DFT results

AM05 gives cubic CsSnI3 (space group Pm-3m, #221) a G_VRH of 7.75 GPa, a modulus of elasticity (Hill average) of 20.04 GPa, an elastic stiffness constant C11 of 38.78 GPa, an elastic stiffness constant C12 of 4.73 GPa and an elastic stiffness constant C44 of 4.29 GPa.

PW91 gives wurtzite InAs (space group P63mc) (remark: doubtful) a G_VRH of 23.90 GPa, a modulus of elasticity (Hill average) of 61.59 GPa, an elastic stiffness constant C11 of 82.82 GPa, an elastic stiffness constant C12 of 36.64 GPa, an elastic stiffness constant C13 of 25.38 GPa and an elastic stiffness constant C33 of 96.04 GPa. As measured, InAs (F-43m) has a shear modulus of 28 GPa and a Young's modulus of 76 GPa (polycrystal).

PET-MAD-S 1.6 (machine-learned potential) gives Li8SnO6 (space group P63cm, #185) a G_VRH of 43.23 GPa, a modulus of elasticity (Hill average) of 109.0 GPa, an elastic stiffness constant C11 of 130.6 GPa, an elastic stiffness constant C12 of 56.99 GPa, an elastic stiffness constant C13 of 44.92 GPa and an elastic stiffness constant C33 of 129.2 GPa.

PET-OMat-S (machine-learned potential) gives TaNb3N4 (space group C2) (C2 order with 44% unlike pairs) a G_VRH of 218.1 GPa, a modulus of elasticity (Hill average) of 534.8 GPa, a frequency of the highest optical mode at Γ in the computed cell of 611.4 1/cm and a ΔE relative to the C2 ordered structure (50% unlike pairs) of -0.050 meV per atom.